## Li2CaSi (#194)
r²SCAN results
E_f: -0.27 eV/atom

## BiHgO2I (#60)
r2SCAN+D4 results
E_f: -0.82 eV/atom

## AgBiSBr2 (#63)
r2SCAN+rVV10 results
E_f: -0.57 eV/atom

## ordered Ta0.5Nb0.5S (#187)
r²SCAN results
E_f: -0.94 eV/atom